## amorphous Si3N4 with 4.3 NH2 and 4.3 NH per nm², reaction N-[C4H8O]* + RuCp2 → N-Ru(C5H5)* + [C4H8O]C5H5* (RuCp2 = bis(cyclopentadienyl)ruthenium) at a full inhibitor layer of butanal (bound by butanal → C4H8O*; 0.9 per nm²), 1.16 nm² cell, gas at 10 Pa
transition-state theory on r²SCAN+rVV10 results
remark: not checked against measurements; a higher saddle may lie on the way; from a constrained structure, not a true saddle; its edge-sharing tetrahedra may be unusually reactive; one patch of a glass that a learned potential made; the product can fall back, so it assumes a further step that takes 1 s; the slab has a lower form; with estimated vibrations
lg(r_net / s⁻¹) per site, competing pathways excluded, T = 150 °C: -37.6
lg(r_net / s⁻¹) per site, competing pathways excluded, T = 250 °C: -30.6
lg(r_net / s⁻¹) per site, competing pathways excluded, T = 350 °C: -27.4

## W(110) (clean surface), reaction C3H9Si* + H2O → C3H10Si + OH* at a full inhibitor layer of chlorotrimethylsilane (bound by SiMe3Cl → SiC3H9* + Cl*; 2.0 per nm²), 10 Pa gas pressure, 1.48 nm² cell
transition-state theory on rev-vdW-DF2//r²SCAN+rVV10 results
remark: r2SCAN+rVV10 missed its lab check on layers' densities and losses; includes a rearrangement of the surface; the adsorbed product is no minimum; the products lie above the transition state
lg(r_net / s⁻¹) per site, competing pathways excluded, T = 150 °C: -4.5
lg(r_net / s⁻¹) per site, competing pathways excluded, T = 250 °C: -0.1
lg(r_net / s⁻¹) per site, competing pathways excluded, T = 350 °C: 2.6
lg(r_net / s⁻¹) per site, competing pathways excluded, T = 450 °C: 2.6